{"compound": "Ca2WS5", "space_group": "No. 5", "method": "r²SCAN", "V/N [Å³/atom]": 26.5}
{"compound": "BaCaCu2Si2", "space_group": "No. 164", "method": "PBEsol+D3", "V/N [Å³/atom]": 21.2}
{"compound": "ZnIn2", "space_group": "No. 140", "system": "lattice fixed to that of AgIn2", "method": "r²SCAN", "bulk resistivity × MFP, c direction [10⁻¹⁶ Ω m²]": 8.553}
{"compound": "SrGeO2", "space_group": "Pmmn", "method": "PBEsol", "formation energy [eV/atom]": -2.12}
{"compound": "Zn2CdHgS3Se", "space_group": "No. 38", "system": "+1.5% (100) biaxial strain", "method": "PBEsol", "strain energy per atom [meV atom⁻¹]": 3.516, "average in-plane stress (tensile positive) [GPa]": 1.649}
{"compound": "TaIrTiAl", "space_group": "No. 216", "method": "OFR2", "remark": "not the ground state", "V/N [Å³/atom]": 15.5}
{"compound": "RbCuCl2", "space_group": "No. 129", "method": "HSE06", "remark": "without LO-TO splitting", "highest phonon wavenumber at q = 0 (without LO–TO splitting) [cm-1]": 242}
{"compound": "CdHg2Be2Te5", "space_group": "R3m", "method": "r²SCAN", "wavenumber of the lowest-lying optical phonon at the Brillouin zone centre (negative if imaginary) [cm-1]": 14.89}